Computed values

Compound, Symmetry, System, Method, Remark, E_surf [J m⁻²]
Au5Ag2, C2/c, "(001) surface, 3.7 Å film", r²SCAN+SOC, doubtful: it includes the strain energy of another functional's geometry, 1.11